{"formula": "PdPtGeSi", "sg": "P21", "case": "2 + 2 superlattice", "xc": "PBE", "mean distance from Pd to its 6 nearest neighbours [Å]": 2.570, "mean distance from Pt to its 6 nearest neighbours [Å]": 2.573}